DFT results

hydrogen-terminated silicon (100) in the 2×1 reconstruction (one H at each end of every dimer), recoil ejection of Si from the surface, kick along the outward normal to the Si atom, which has 4 Si-Si bonds to the surface and lies 2.61 Å below the highest atom, 1.18 nm² cell at 0 K
functional: PBEsol on r2SCAN geometries
remark: the same calculation in r2SCAN missed its lab check on differences between elements' cohesive energies
energy to remove a neutral Si atom to infinity without relaxation: 9.27 eV

rearranged form of α-cristobalite SiO2(101) with NH2, recoil ejection of O from the surface, kick along the outward normal to the O atom, which has 2 O-Si bonds to the surface and lies 2.29 Å below the highest atom, 1.63 nm² cell at 0 K
functional: HSE06 on r2SCAN geometries
remark: not checked against measurements
energy to remove a neutral O atom to infinity without relaxation: 9.26 eV